Computed values

- O substituting for C close to the interface of SiO₂ with the polar 4H-SiC surfaces, 6.2 Å into 4H-SiC from interface 2 (C face, (0001̄), 4H-SiC/SiO₂), site bonded to 4 Si: HSE (remark: one site in one model; shallow levels aren't counted) stable charge with the Fermi level at the VBM of 4H-SiC 2 e, stable charge with the Fermi level at the CBM of 4H-SiC 0.00 e